Compound  Theory  Remark  Hopping diffusion barrier in the easiest direction [eV]
atomic In on single-layer graphene (isolated adatom)  PBEsol  the same calculation in r2SCAN+rVV10 missed its lab check on barriers  0.102